Calculated properties

RuO$_4$ on clean anatase TiO$_2$(101) (associative (non-dissociative) adsorption at 0.86 nm⁻²) was studied in ωB97M-V//r²SCAN+rVV10 (remark: not checked against measurements), where its ΔE$_{ads}$ (negative means binding) equals -0.73 eV.
Within rev-vdW-DF2//r²SCAN+rVV10, AsH3 adsorbed on α-quartz SiO2(0001) with 9.7 geminal silanols per nm² (coverage 0.70 per nm², intact) (remark: the same calculation in r2SCAN+rVV10 missed its lab check) is found to have a ΔE$_{ads}$ (negative means binding) of -0.18 eV.
Within RPBE-D3//r²SCAN+rVV10, adsorption structure of HfBr$_4$ on bare, non-hydroxylated m-WO$_3$(001) (associative (non-dissociative) adsorption at 0.92 nm⁻²) (remark: not checked against measurements) is found to have a ΔE$_{ads}$ (negative means binding) of -1.04 eV.
Within HSE06-D3//r²SCAN+rVV10, iPrOH adsorbed on amorphous Si2N2O with 1.7 NH2, 3.4 OH and 3.4 NH per nm² (associative (non-dissociative) adsorption at 0.85 nm⁻²) (remark: not checked against measurements; one small patch, and a learned potential made the glass; the surface is metastable, as it has a lower form) is found to have a ΔE$_{ads}$ (negative means binding) of -0.97 eV.
MgCp2 adsorbed on TiN(111), with a full layer of NH in the places of the next N (associative (non-dissociative) adsorption at 1.08 nm⁻²) was studied in vdW-DF2 (remark: not checked against measurements; an idealized termination), where its ΔE$_{ads}$ (negative means binding) equals -0.50 eV.
NH3 adsorbed on amorphous InGaZnO4 with 6.9 OH per nm² (coverage 0.86 per nm², intact) was studied in ωB97M-V//r²SCAN+rVV10 (remark: not checked against measurements; one small patch, and a learned potential made the glass; the surface is metastable, as it has a lower form), where its ΔE$_{ads}$ (negative means binding) equals -0.98 eV.
SiMe2(NMe2)2 adsorbed on fluorinated monoclinic HfO2(001), with 7.6 bridging F per nm² (associative (non-dissociative) adsorption at 0.95 nm⁻²) was studied in r²SCAN+rVV10 (remark: not checked against measurements; one of several forms of this termination; the surface is metastable, as it has a lower form), where its ΔE$_{ads}$ (negative means binding) equals -1.36 eV.
EtOH adsorbed on diamond(100)-(2×1), with one H on each dimer atom (coverage 0.99 per nm², intact) was studied in HSE06-D3//r²SCAN+rVV10 (remark: not checked against measurements), where its ΔE$_{ads}$ (negative means binding) equals -0.26 eV.
SiH4 adsorbed on bare 4H-SiC(11-20) (coverage 0.93 per nm², intact) was studied in ωB97M-V//r²SCAN+rVV10 (remark: the same calculation in r2SCAN+rVV10 missed its lab check; at best metastable, as a reacted form is lower in r2SCAN+rVV10), where its ΔE$_{ads}$ (negative means binding) equals -0.66 eV.
CHCF adsorbed on the Ir (111) facet was studied in rev-vdW-DF2 (remark: this method missed its lab check), where its binding energy to the surface (negative if bound) equals -3.73 eV and its formation energy referenced to gas-phase CH$_4$, HF and H$_2$ equals 2.20 eV.
Within HSE06-D3//r²SCAN+rVV10, NH$_3$/Ge(111)-(2×2) adatom/rest-atom reconstruction (bare) (associative (non-dissociative) adsorption at 0.60 nm⁻²) (remark: the same calculation in r2SCAN+rVV10 missed its lab check; a bond of the surface opens) is found to have a ΔE$_{ads}$ (negative means binding) of -0.71 eV.
BH$_3$ adsorbed on the Ru (0001) facet was studied in r²SCAN+rVV10//rev-vdW-DF2 (remark: the same calculation in rev-vdW-DF2 missed its lab check), where its binding energy to the surface (negative if bound) equals -3.34 eV.
Within rev-vdW-DF2//r²SCAN+rVV10, CF$_2$ adsorbed on the clean α-Al$_2$O$_3$(0001) surface (associative (non-dissociative) adsorption at 0.73 nm⁻²) (remark: not checked against measurements; at best metastable, as a reacted form is lower in r2SCAN+rVV10) is found to have a ΔE$_{ads}$ (negative means binding) of -1.27 eV.
SiH$_4$* on Rh(111) at an acac precoverage of 1.9 nm⁻² (1.57 nm² cell, acac: acetylacetonate) was studied in RPBE//rev-vdW-DF2 (remark: the same calculation in rev-vdW-DF2 missed its lab check on clean surfaces; an adsorbed state may be short-lived; it may split as it lands), where its binding energy to the surface (negative if bound) equals 0.37 eV.
Si(100)-(2×1) with one Cl on each dimer atom and adsorbed COS (associative (non-dissociative) adsorption at 0.85 nm⁻²) was studied in ωB97M-V//r²SCAN+rVV10 (remark: not checked against measurements), where its ΔE$_{ads}$ (negative means binding) equals -0.19 eV.
Within rev-vdW-DF2, Ti(CH3CH(CH3)O)4 adsorbed on Si-terminated C54-TiSi2(111) precovered with 17.6 Ti per nm² (periodic surface cell of 1.82 square nanometres) (remark: this method missed its lab check on clean surfaces; an adsorbed state may be short-lived) is found to have a binding energy to the surface (negative if bound) of -5.37 eV and a change in adsorbate binding energy from the clean surface (positive = weakened, negative = strengthened) of -3.54 eV.
SiH$_2$I$_2$ on the (0001) face of β-Si$_3$N$_4$ with surface densities of 6.0 nm⁻² F and 6.0 nm⁻² NH (associative (non-dissociative) adsorption at 0.67 nm⁻²) was studied in HSE06-D3//r²SCAN+rVV10 (remark: not checked against measurements), where its ΔE$_{ads}$ (negative means binding) equals -0.62 eV.
Al(dmap)(CH3)2 adsorbed on Al-terminated θ-CuAl2(001) precovered with 10.9 O per nm² (1.83 nm² cell, dmap: 1-dimethylamino-2-propoxide) was studied in RPBE//rev-vdW-DF2 (remark: the same calculation in rev-vdW-DF2 missed its lab check on clean surfaces; the surface itself rearranges; the layer rearranges into a lower form than its reference), where its binding energy to the surface (negative if bound) equals -1.53 eV and its change in adsorbate binding energy from the clean surface (positive = weakened, negative = strengthened) equals -1.34 eV.
Co(acac)2(ads) on Co(0001) (acac: acetylacetonate) was studied in rev-vdW-DF2 (remark: this method missed its lab check), where its binding energy to the surface (negative if bound) equals -2.58 eV and its formation energy relative to Co(s), CH$_4$(g), H$_2$O(g) and H$_2$(g) equals 8.81 eV.
MeSH adsorbed on bare CoSi2(111), ending in a Si-Co-Si trilayer (associative (non-dissociative) adsorption at 0.91 nm⁻²) was studied in r²SCAN+rVV10 (remark: not checked against measurements), where its ΔE$_{ads}$ (negative means binding) equals -1.14 eV.
AlFI$_2$(ads) on Al$_3$Ti(110) with Al termination was studied in RPBE//rev-vdW-DF2 (remark: the same calculation in rev-vdW-DF2 missed its lab check), where its binding energy to the surface (negative if bound) equals -1.49 eV and its formation energy relative to Al(s), HF(g), HI(g) and H$_2$(g) equals -4.44 eV.
MoOBr$_2$ adsorbed on the Mo (111) facet was studied in RPBE//rev-vdW-DF2 (remark: the same calculation in rev-vdW-DF2 missed its lab check), where its binding energy to the surface (negative if bound) equals -5.03 eV and its formation energy relative to Mo(s), HBr(g), H$_2$O(g) and H$_2$(g) equals -4.62 eV.
Si(nPr)Cl3 adsorbed on Si0.5Ge0.5(100)-(2×1), with one H on each dimer atom (associative (non-dissociative) adsorption at 0.82 nm⁻²) was studied in HSE06-D3//r²SCAN+rVV10 (remark: not checked against measurements; one random arrangement of the alloy), where its ΔE$_{ads}$ (negative means binding) equals -0.58 eV.
Within optB88-vdW//rev-vdW-DF2, surface-bound Al(2,4-pentanedionate)Cl$_2$ on IrAl (110), Al/Ir-terminated (acac: acetylacetonate) (remark: the same calculation in rev-vdW-DF2 missed its lab check; some starts fell apart, so it may be short-lived) is found to have a binding energy to the surface (negative if bound) of -1.79 eV and a ΔE$_f$ (vs. Al(s), CH$_4$(g), H$_2$O(g), HCl(g), H$_2$(g)) of -1.11 eV.
Within optB88-vdW//rev-vdW-DF2, Zn(N(CH3)2)(C2H5) adsorbed on W(110) (remark: the same calculation in rev-vdW-DF2 missed its lab check; some starts fell apart, so it may be short-lived) is found to have a binding energy to the surface (negative if bound) of -2.83 eV and a formation energy relative to Zn(s), CH$_4$(g), NH$_3$(g) and H$_2$(g) of 1.59 eV.
Within r²SCAN+rVV10, N,N'-diisopropylformamidine adsorbed on bare Cu(111) (associative (non-dissociative) adsorption at 0.67 nm⁻²) (remark: this method missed its lab check) is found to have a ΔE$_{ads}$ (negative means binding) of -1.56 eV.
Within r²SCAN+rVV10, dicobalt hexacarbonyl tert-butylacetylene adsorbed on hydroxylated bixbyite Y2O3(111), with 3.1 bridging OH per nm² (associative (non-dissociative) adsorption at 0.52 nm⁻²) (remark: not checked against measurements) is found to have a ΔE$_{ads}$ (negative means binding) of -1.97 eV.
Within rev-vdW-DF2, HN(CH3)2 adsorbed on Si-terminated MnP-type RhSi(011) (axes b < a < c) (remark: this method missed its lab check) is found to have a binding energy to the surface (negative if bound) of -1.60 eV and a formation energy referenced to gas-phase CH$_4$, NH$_3$ and H$_2$ of 0.29 eV.
Within HSE06-D3//r²SCAN+rVV10, SiH3(NMe2) adsorbed on bare bixbyite In2O3(111) (associative (non-dissociative) adsorption at 0.56 nm⁻²) (remark: not checked against measurements; partly dissociated, with a bond stretched by over 18%; at best metastable, as a reacted form is lower in r2SCAN+rVV10) is found to have a ΔE$_{ads}$ (negative means binding) of -1.68 eV.
Hf(NEtMe)4 adsorbed on a free monolayer of MoS2, with one top S in 16 missing (coverage 0.72 per nm², intact) was studied in r²SCAN+rVV10 (remark: not checked against measurements; the gap nearly closes, so it's sensitive to the cell and method), where its ΔE$_{ads}$ (negative means binding) equals -0.97 eV.
Within RPBE//rev-vdW-DF2, SiH$_3$Cl(ads) on TaSi$_2$(10$\bar{1}$2) with Si termination (remark: the same calculation in rev-vdW-DF2 missed its lab check) is found to have a binding energy to the surface (negative if bound) of -0.19 eV and a formation energy referenced to gas-phase SiH$_4$, HCl and H$_2$ of -0.87 eV.
Within rev-vdW-DF2, GaMe3 adsorbed on θ-TaN(0001), with a full layer of NH in the places of the next N (coverage 1.12 per nm², intact) (remark: not checked against measurements; an idealized termination) is found to have a ΔE$_{ads}$ (negative means binding) of -0.50 eV.